{"compound": "Tm2CrS4", "space_group": "Pca21", "method": "r2SCAN", "volume [Å³ per atom]": 20}
{"compound": "Fr2LiCmBr6", "space_group": "Fm-3m", "method": "r2SCAN+rVV10", "volume [Å³ per atom]": 34}